With r2SCAN+rVV10, we obtain for HfCp(NMe2)3 adsorbed on fluorinated anatase TiO2(101), with 5.2 terminal F and 5.2 bridging F per nm² (0.86 intact molecules per nm²) (remark: the gap nearly closes, so it's sensitive to the cell and method) a length of the shortest adsorbate-to-surface Hf-F bond of 2.23 Å, a largest change in Hf–N bond distance upon adsorption of 0.116 Å and a largest change in Hf–C bond distance upon adsorption of -0.079 Å.